Computed values

melt-quenched amorphous Zr33.33O66.67, S at the O position, mean over sites / HSE06 (remark: this method failed its lab check; a learned potential made the glass) / transition level above valence band (+2/+1): 3.26 eV / transition level below conduction band (+2/+1): 1.95 eV / transition level above valence band (+1/0): 1.97 eV / transition level below conduction band (+1/0): 3.24 eV / transition level above valence band (0/-1): 4.58 eV / transition level below conduction band (0/-1): 0.63 eV
melt-quenched amorphous Ti33.33O66.67, H at the O position, mean over sites / HSE06 (remark: this method failed its lab check; a learned potential made the glass; the carrier often lies away from the defect) / transition level above valence band (0/-1): 3.46 eV / transition level below conduction band (0/-1): 0.78 eV / transition level above valence band (+1/-1): 3.55 eV / transition level below conduction band (+1/-1): 0.69 eV
melt-quenched amorphous Hf33.33O66.67, C at the Hf position, mean over sites / r2SCAN (remark: the same calculation in HSE06 failed its lab check; a learned potential made the glass) / transition level above valence band (+1/0): 0.41 eV / transition level above valence band (0/-1): 3.68 eV / transition level above valence band (-1/-2): 2.29 eV / transition level above valence band (0/-2): 2.99 eV